Simulation summary

Calculations on Ge₂As₂S₇ (P2₁/c) with Meep, on r²SCAN with the gap of HSE06 yield a wire-grid polarisation extinction ratio for 193 nm light of 35.5 dB and a transmittance of the wire-grid polariser at a wavelength of 193 nm of 25 %.
Calculations on Tl2AgBrCl2 (Cmmm) with Meep, on r²SCAN with the gap of HSE06 yield a wire-grid polarisation extinction ratio for 193 nm light of 30.5 dB and a transmittance of the wire-grid polariser at a wavelength of 193 nm of 28 %.
Calculations on Ba5Ta4O15 (P-3m1) with Meep, on r²SCAN with the gap of HSE06 yield a wire-grid polarisation extinction ratio for 193 nm light of 22.4 dB and a transmittance of the wire-grid polariser at a wavelength of 193 nm of 25 %.
Calculations on Mo₃O₃N (P6₃/m) (gap: HSE06, wavelength: 193, period: 100, width: 30, height: 150) with Meep, on PBEsol yield a wire-grid polarisation extinction ratio for 193 nm light of 35.5 dB and a transmittance of the wire-grid polariser at a wavelength of 193 nm of 26 %.
With Meep, on r²SCAN with the gap of HSE06, we obtain for Fe₂CoS₃ (Pmmn) a wire-grid polarisation extinction ratio for 193 nm light of 20.5 dB and a transmittance of the wire-grid polariser at a wavelength of 193 nm of 36 %.
With Meep, on r²SCAN+rVV10 with the gap of HSE06, we obtain for La8As2O8Se (C2/m) a wire-grid polarisation extinction ratio for 193 nm light of 34.9 dB and a transmittance of the wire-grid polariser at a wavelength of 193 nm of 28 %.
Calculations on ZrBaN₂ (P4/nmm) (gap: HSE06, wavelength: 193, period: 100, width: 30, height: 150) with Meep, on r²SCAN with the gap of HSE06 yield a wire-grid polarisation extinction ratio for 193 nm light of 35.8 dB and a transmittance of the wire-grid polariser at a wavelength of 193 nm of 25 %.
With Meep, on r²SCAN with the gap of HSE06, we obtain for Sr2La3Nb3O14 (C2) a wire-grid polarisation extinction ratio for 193 nm light of 51.4 dB.
With Meep, on r²SCAN with the gap of HSE06, we obtain for Bi₂SrO₄ (C2/m) (gap: HSE06, wavelength: 193, period: 100, width: 30, height: 120) a wire-grid polarisation extinction ratio for 193 nm light of 37.8 dB and a transmittance of the wire-grid polariser at a wavelength of 193 nm of 36 %.
Calculations on Ti₂Ac₂O₇ (Pnma) with Meep, on r²SCAN with the gap of HSE06 yield a wire-grid polarisation extinction ratio for 193 nm light of 55.6 dB and a transmittance of the wire-grid polariser at a wavelength of 193 nm of 27 %.
Calculations on Hg₃As₂S₆ (P-3) with Meep, on r²SCAN+rVV10 with the gap of HSE06 yield a wire-grid polarisation extinction ratio for 193 nm light of 28.5 dB and a transmittance of the wire-grid polariser at a wavelength of 193 nm of 28 %.
Calculations on TaSb₃O₈ (P-1) (gap: G0W0, wavelength: 193, period: 100, width: 30, height: 150) with Meep, on r²SCAN+rVV10 with the gap of G₀W₀@r²SCAN yield a wire-grid polarisation extinction ratio for 193 nm light of 43.1 dB and a transmittance of the wire-grid polariser at a wavelength of 193 nm of 18 %.
Calculations on PdFeAs (P2₁/m) (gap: HSE06, wavelength: 193, period: 100, width: 30, height: 150) with Meep, on r²SCAN yield a wire-grid polarisation extinction ratio for 193 nm light of 21.9 dB and a transmittance of the wire-grid polariser at a wavelength of 193 nm of 29 %.
With Meep, on r²SCAN with the gap of HSE06, we obtain for CdZn3Mn4S8 (P-4) a wire-grid polarisation extinction ratio for 193 nm light of 48.8 dB and a transmittance of the wire-grid polariser at a wavelength of 193 nm of 27 %.
Calculations on Ca₂SrBa₂Ge₂N₆ (C2/c) (gap: HSE06, wavelength: 193, period: 100, width: 30, height: 150) with Meep, on r²SCAN with the gap of HSE06 yield a wire-grid polarisation extinction ratio for 193 nm light of 42.6 dB and a transmittance of the wire-grid polariser at a wavelength of 193 nm of 26 %.
Calculations on NiLaSrH₅ (P2₁/m) (gap: HSE06, wavelength: 193, period: 100, width: 30, height: 150) with an index that was given by hand (remark: with an index that was given by hand) yield a wire-grid polarisation extinction ratio for 193 nm light of 44.0 dB, a transmittance of the wire-grid polariser at a wavelength of 193 nm of 27 %, a Re(ñ) of the film at 193 nm of 2.25 and a k_film(193 nm) of 1.24.
With Meep, on r²SCAN, we obtain for KNi2Ir3S8 (C2/m) (gap: HSE06, wavelength: 193, period: 100, width: 30, height: 150) a wire-grid polarisation extinction ratio for 193 nm light of 33.3 dB and a transmittance of the wire-grid polariser at a wavelength of 193 nm of 27 %.
Calculations on Ag₃YOBr₄ (P4/nmm) with Meep, on r²SCAN with the gap of HSE06 yield a wire-grid polarisation extinction ratio for 193 nm light of 38.8 dB and a transmittance of the wire-grid polariser at a wavelength of 193 nm of 29 %.
Calculations on ZnAg₂I₄ (I-4) with Meep, on r²SCAN+rVV10 with the gap of HSE06 yield a wire-grid polarisation extinction ratio for 193 nm light of 37.7 dB and a transmittance of the wire-grid polariser at a wavelength of 193 nm of 25 %.
With Meep, on r²SCAN with the gap of HSE06, we obtain for tri-α-PbO2-type Ta₂ZnO₆ a wire-grid polarisation extinction ratio for 193 nm light of 37.6 dB and a transmittance of the wire-grid polariser at a wavelength of 193 nm of 16 %.
Calculations on LaBaN₄ (C2) with Meep, on r²SCAN yield a wire-grid polarisation extinction ratio for 193 nm light of 6.3 dB and a transmittance of the wire-grid polariser at a wavelength of 193 nm of 36 %.
With Meep, on r²SCAN+U with the gap of HSE06, we obtain for wolframite-type WMnO₄ a wire-grid polarisation extinction ratio for 193 nm light of 45.1 dB and a transmittance of the wire-grid polariser at a wavelength of 193 nm of 27 %.
Calculations on Fe₃Ni₆S₈ (R-3m) (gap: HSE06, wavelength: 193, period: 100, width: 30, height: 150) with Meep, on r²SCAN yield a wire-grid polarisation extinction ratio for 193 nm light of 28.3 dB and a transmittance of the wire-grid polariser at a wavelength of 193 nm of 28 %.
With Meep, on r²SCAN, we obtain for ReB₃ (P6₃/mmc) a wire-grid polarisation extinction ratio for 193 nm light of 27.7 dB and a transmittance of the wire-grid polariser at a wavelength of 193 nm of 29 %.
With Meep, on r²SCAN, we obtain for wurtzite InN (P63mc) (gap: own, wavelength: 193, period: 100, width: 30, height: 150) a wire-grid polarisation extinction ratio for 193 nm light of 25.8 dB and a transmittance of the wire-grid polariser at a wavelength of 193 nm of 32 %.
With Meep, on r²SCAN with the gap of G₀W₀@r²SCAN, we obtain for Zn₄Ca₃ON₄ (R-3m) (gap: G0W0, wavelength: 193, period: 100, width: 30, height: 150) a wire-grid polarisation extinction ratio for 193 nm light of 41.9 dB and a transmittance of the wire-grid polariser at a wavelength of 193 nm of 26 %.
With Meep, on r²SCAN with the gap of HSE06, we obtain for NbTiDyCaO₄N₂ (Pm) a wire-grid polarisation extinction ratio for 193 nm light of 42.5 dB and a transmittance of the wire-grid polariser at a wavelength of 193 nm of 28 %.
Calculations on ZnAs2Cl2 (R-3m) with Meep, on r²SCAN with the gap of HSE06 yield a wire-grid polarisation extinction ratio for 193 nm light of 40.3 dB and a transmittance of the wire-grid polariser at a wavelength of 193 nm of 28 %.
With Meep, on r²SCAN+D4, we obtain for TiSe₅ (Cmcm) a wire-grid polarisation extinction ratio for 193 nm light of 9.9 dB and a transmittance of the wire-grid polariser at a wavelength of 193 nm of 22 %.
Calculations on Ag₃YOCl₄ (P4/nmm) with Meep, on r²SCAN with the gap of HSE06 yield a wire-grid polarisation extinction ratio for 193 nm light of 29.1 dB and a transmittance of the wire-grid polariser at a wavelength of 193 nm of 28 %.
With Meep, on r²SCAN with the gap of HSE06, we obtain for SnTiO₄ (P-42₁m) (gap: HSE06, wavelength: 193, period: 100, width: 30, height: 150) a wire-grid polarisation extinction ratio for 193 nm light of 24.5 dB and a transmittance of the wire-grid polariser at a wavelength of 193 nm of 31 %.
With Meep, on r²SCAN with the gap of HSE06, we obtain for SnY₂O₂S₂ (R-3m) a wire-grid polarisation extinction ratio for 193 nm light of 19.3 dB and a transmittance of the wire-grid polariser at a wavelength of 193 nm of 32 %.